Simulation summary

r2SCAN gives Cu<sub>2</sub>HfO<sub>4</sub> in P2<sub>1</sub>/c a heat of formation of -2.01 eV/atom.

r2SCAN predicts that Cs2Au2Sn in I-42d has a density ρ of 6.86 g/cm³, a formation energy with respect to competing phases of -19 meV atom⁻¹ and a cohesive energy of 2.70 eV/atom.

r2SCAN gives SrCaAlAsO<sub>6</sub> in Cm an average volume per atom of 10.4 Å^3/atom.

r²SCAN+rVV10 predicts that Mg<sub>2</sub>GaPN<sub>4</sub> in Pc has a density ρ of 3.89 g/cm³ and a cohesive energy of 4.74 eV/atom.

r²SCAN+rVV10 predicts that Fe<sub>2</sub>ScSbS<sub>5</sub> in P-1 has a magnetization M of 0.00 μ_B/atom.

r2SCAN gives WFe<sub>2</sub>Co<sub>9</sub>Ga<sub>4</sub> in P4/mmm a density ρ of 9.66 g/cm³, a formation energy with respect to competing phases of 44 meV atom⁻¹, a cohesive energy of 4.58 eV/atom and a total DOS at the Fermi energy of 0.27 per eV per atom.

r²SCAN+rVV10 gives CrVTe<sub>4</sub> in Pmn2<sub>1</sub> an average volume per atom of 25.6 Å^3/atom.

r2SCAN gives V2C18SbTe3 in P-3m1 a heat of formation of -0.06 eV/atom.